Simulation summary

## bixbyite diindium trioxide in Ia-3, Al at the In position, charge 0, on the In site with 6 O at 2.18 Å, atom: O with 1 Al at 1.98 Å and 3 In at 2.16 to 2.24 Å, 2.0 Å from the defect
PBEsol ΔSCF on r2SCAN geometries results
remark: such values missed their lab check
core-level O 1s binding-energy shift (relative to the perfect crystal): -0.09 eV

## gaseous IrH(PF3), name: hydrido(trifluorophosphine)iridium
ωB97M-V without VV10//ωB97X-D3(BJ) results
dipole moment: 2.93 D

## polar orthorhombic Hf0.5Zr0.5O2 (Pca2₁) with N on 9.38% of anion sites, charge-compensated by vacancies on 4.69% of O sites, σ = 0, Hf16Zr16O55N6 SQS (one configuration), monodomain, direction 1 = longest axis, direction 3 = +P defined from the fluorite structure
r2SCAN+rVV10 results
remark: not checked against measurements; a more distorted form of the stress-free polar phase is lower
elastic constant C11: 375 GPa
elastic constant C22: 418 GPa
elastic constant C33: 397 GPa
elastic constant C23: 143 GPa
elastic constant C13: 122 GPa
elastic constant C12: 153 GPa

## elemental silicon, substitutional Cu impurity, μ_tot(q = 0) = 1 μB, μ_tot(q = -1) = 0 μB
DFT-r2SCAN results
remark: the spin is unsure; such values missed their lab check
relaxation energy (charge 0, from the geometry of charge -1): 0.05 eV
Huang Rhys factor (charge 0, from the geometry of charge -1): 3.2
effective phonon energy (charge 0, along the 0/-1 configuration coordinate): 16 meV
relaxation energy (charge -1, from the geometry of charge 0): 0.09 eV
Huang Rhys factor (charge -1, from the geometry of charge 0): 4.7
effective phonon energy (charge -1, along the 0/-1 configuration coordinate): 18 meV

## ScSn2 in I41/amd, r2SCAN structure
LAK results
product ρλ of resistivity and mean free path (constant mean free path, along a): 13.7 ×10⁻¹⁶ Ω m²
product ρλ of resistivity and mean free path (constant mean free path, along c): 33.8 ×10⁻¹⁶ Ω m²
product ρλ of resistivity and mean free path (constant mean free path, from the conductivity's mean over directions): 17.1 ×10⁻¹⁶ Ω m²

## an isolated pair of neutral H and Ta atoms, lowest electronic state found
scalar-relativistic r2SCAN results
energy of the next electron configuration found above the lowest (0.7 Å apart): 0.10 eV
energy of the next electron configuration found above the lowest (0.8 Å apart): 0.09 eV
energy of the next electron configuration found above the lowest (1 Å apart): 0.04 eV
energy of the next electron configuration found above the lowest (1.1 Å apart): 0.05 eV
energy of the next electron configuration found above the lowest (1.2 Å apart): 0.05 eV
energy of the next electron configuration found above the lowest (1.3 Å apart): 0.28 eV

## an NbOI2-type monolayer of NbOCl2, at +1% biaxial strain, relaxed from a polar start
r2SCAN+rVV10 results
remark: not checked against measurements
shortest Nb-O distance (Nb with 6 neighbors): 1.80 Å
longest Nb-O distance (Nb with 6 neighbors): 2.10 Å
shortest Nb-Cl distance (Nb with 6 neighbors): 2.44 Å
longest Nb-Cl distance (Nb with 6 neighbors): 2.53 Å

## M-phase (P21/c) ZrO2 (-111) film with 2 layers of metal ions and vacuum on both sides, 4 O replaced by 2 F apiece on each surface per 44 Å² cell
r2SCAN+rVV10 results
remark: not checked against measurements; it may have no barrier to the lower form; only metastable
mean cation Bader charge in cation layer 1 (counted from the face with the higher vacuum level): 2.75 e
mean cation Bader charge in cation layer 2 (counted from the face with the higher vacuum level): 2.75 e